Calculations on Hf<sub>2</sub>Ir<sub>2</sub>Al (Immm) with r2SCAN meta-GGA yield an ε<sub>1</sub> at 633 nm of -1.9 and an imaginary relative permittivity (2nk) at 633 nm of 13.
With r2SCAN meta-GGA, we obtain for Zr<sub>5</sub>Pb<sub>3</sub>O (P6<sub>3</sub>/mcm) a per-atom electron population of the occupied O(2p) states of 4.9 and a mean energy of the filled oxygen 2p states measured from the Fermi level of -6.41 eV.
Calculations on Sr2LaSb2 (P-3m1) with r2SCAN+rVV10 yield a 11 component of the elastic stiffness tensor in Voigt notation of 59.6 GPa, a 12 component of the elastic stiffness tensor in Voigt notation of 25.7 GPa, a 13 component of the elastic stiffness tensor in Voigt notation of 32.4 GPa, a 33 component of the elastic stiffness tensor in Voigt notation of 40.4 GPa, a 44 component of the elastic stiffness tensor in Voigt notation of 30.0 GPa and a 14 component of the elastic stiffness tensor in Voigt notation of -1.4 GPa.
With r2SCAN+U, we obtain for ordered Ba<sub>0.5</sub>Sr<sub>0.5</sub>Fe<sub>2</sub>O<sub>4</sub> (Cmc2<sub>1</sub>) a shortest Fe–O distance of 1.84 Å, a shortest Sr–O distance of 2.55 Å and a shortest Ba–O distance of 2.67 Å.
With r2SCAN+rVV10, we obtain for BaAs2Te4 (Fdd2) a conduction-band effective mass of 0.46 m₀.
Calculations on VMoSb4 (Cm) with r2SCAN meta-GGA yield an average volume per atom of 21.4 A^3/atom.
With r2SCAN+U, we obtain for CaVSi<sub>2</sub>O<sub>6</sub> (C2/c) an energy offset ΔE to the next same-spin valence band of 0.00 eV.
Calculations on FeTi3(PO4)6 (R3) with r2SCAN+U yield an energy separation between the spin-up and spin-down valence band maxima of 0.16 eV and an onset of opposite-spin states above the bottom of the conduction band of 3.32 eV.
Calculations on Pt2HfGa (P63/mmc) with r2SCAN meta-GGA yield an average Pt Bader charge of -1.30 e, an average Hf Bader charge of 1.97 e and an average Ga Bader charge of 0.63 e.
Calculations on Tl2CdMnBr6 (R-3) with r2SCAN+U+rVV10 yield a magnetic moment of 0.00 Bohr magnetons per atom.
Calculations on Y<sub>4</sub>PtZn<sub>2</sub>Al (R-3m) with r2SCAN meta-GGA yield a per-atom electron population of the occupied Y(4d) states of 2.3, a mean energy of the filled yttrium 4d states measured from the Fermi level of -2.17 eV, a per-atom electron population of the occupied Pt(5d) states of 9.0, a mean energy of the filled platinum 5d states measured from the Fermi level of -3.59 eV, a per-atom electron population of the occupied Zn(3d) states of 9.9 and a mean energy of the filled zinc 3d states measured from the Fermi level of -7.40 eV.
Calculations on Cs<sub>4</sub>SrSn<sub>3</sub>Te<sub>9</sub> (R3) with r2SCAN+rVV10 yield an E above hull of 0.0 meV/atom, an energy of cohesion of 3.14 eV per atom, a density ρ of 4.90 g/cm3 and a heat of formation with spin-orbit effects included of -0.905 eV per atom.